DFT results

- Zr2SiGeO8 [I-4]: PBEsol length of lattice vector a 4.803 Å, c-axis lattice parameter 10.51 Å